First-principles data

1. CN5Ta5W (#6), substitutional F impurity at the N site (site 1 of 5), 1 in every 10 substituted: DFT-r2SCAN energy of substitution 1.66 eV
2. PdS6Ta2 (#12), substitutional Se impurity at the S site (site 2 of 3), 1 in every 18 substituted: HSE06+D3(BJ) energy of substitution 0.46 eV
3. ZrNiB4 (Cmmm): DFT-r2SCAN DOS within ~0.4 eV of EF 0.293 states/eV per atom
4. AlBN2 (P-4m2), (100) surface, 4.2 Å film: DFT-PBEsol E_vac − E_CBM 4.36 eV
5. GeV7 (#139), neutral Ge-on-vanadium antisite defect (site 2 of 3), 32-atom supercell: DFT-r2SCAN mean outward relaxation of the nearest neighbours around the defect 0.056 Å, maximum atomic displacement in the host lattice 0.133 Å
6. Fe3Si (#194): rVV10 calculated band gap 0.00 eV; vs measured: Fe3Si (Fm-3m): band gap 0 eV (metallic, no gap)
7. Ti3TaC2N2 (R-3m), neutral H interstitial, 32-atom cell: DFT-PBEsol DOS within ~0.4 eV of EF 0.345 states/eV per atom
8. Al5Cu (#123), (101) slab, 8.2 Å thick: vdW-DF3-opt2 DOS within ~0.2 eV of EF 0.374 states/eV per atom
9. In2Al4N3P3 (P3m1), neutral Al vacancy (site 3 of 4), 48-atom cell: r2SCAN+D3(BJ)-ATM calculated energy gap between occupied and unoccupied states 0.000 eV
10. FrI3Zn (#36), (010) slab, 14.7 Å thick: DFT-PBEsol E_vac − E_CBM 2.85 eV
11. Mn2Se4Ti (#1), substitutional I impurity at the Se site (next to 3 Mn and 1 Ti), 1 in every 20 substituted: DFT-PBEsol energy of substitution 1.02 eV
12. YIr2P2 (P4/nmm), (100) surface, 4.1 Å film: DFT-r2SCAN avg. NN distance rNN 2.428 Å, film thickness (nucleus to nucleus) 2.512 Å, smallest interatomic separation 2.308 Å
13. Ag3Cu2 (#166), (11-20) slab, 11.1 Å thick: r2SCAN+D4 DOS within ~0.2 eV of EF 0.323 states/eV per atom
14. CoNiPt4 (#123): EAM (force field) GH 68.31 GPa, isotropic Young's modulus in the Voigt–Reuss–Hill (VRH) scheme 187.4 GPa, C11 360.6 GPa, C12 185.4 GPa, C13 214.3 GPa, C33 266.2 GPa
15. Mg4Sc5Rh (P4/mmm), (101) surface, 9.6 Å film: DFT-r2SCAN WF 3.44 eV
16. CaGa2O7P2 (#155): r2SCAN+rVV10 (remark: doubtful: it includes the strain energy of another functional's geometry) ΔEf -2.24 eV/atom
17. MnPZr (#62), (010) slab, 7.2 Å thick: DFT-HSE06 DOS within ~0.2 eV of EF 0.479 states/eV per atom, spin polarization P close to the Fermi level 12.17 %, largest atomic spin magnetic moment 3.818 Bohr magnetons
18. ordered PbSe0.5Te0.5 (#129), neutral Te-on-Se antisite defect, 32-atom supercell, referenced to the pure elements: DFT-HSE06 (remark: doubtful: it includes the strain energy of another functional's geometry) defect formation energy 0.22 eV
19. As8GeHg2Mg2Pb3 (#5): PET-OMat-S (machine-learned potential) GH 18.01 GPa, isotropic Young's modulus in the Voigt–Reuss–Hill (VRH) scheme 47.47 GPa, highest zone-center phonon frequency of the computed cell 275.4 cm^-1, energy of mixing ΔE_mix (reference states: MgHgPb2As4 and MgHgGe2As4, both in space group I-4) 5.428 meV per atom, isotropic Poisson ratio (VRH) 0.318, polycrystalline longitudinal elastic wave velocity vl 3.324 km/s
20. ordered WHf0.5Ti0.5SiGe3 (#5): LDA (VWN) (remark: doubtful: it includes the strain energy of another functional's geometry) energy of mixing ΔE_mix (reference states: WTiSiGe3 and WHfSiGe3, both in space group C2) 0.804 meV per atom
21. LaSc5Zn4 (#123), (101) slab, 13.1 Å thick: DFT-r2SCAN WF 3.57 eV
22. AlCu11 (#189), (10-10) slab, 11.4 Å thick: DFT-PBEsol WF 4.52 eV
23. CdS2Sn (#186), (11-20) slab, 9.9 Å thick: DFT-PBEsol E_vac − E_CBM 3.91 eV
24. L12 AgPt3 (#221), (311) slab, 4.8 Å thick: DFT-HSE06 (remark: doubtful: it includes the strain energy of another functional's geometry) surface energy per unit area 1.69 J/m^2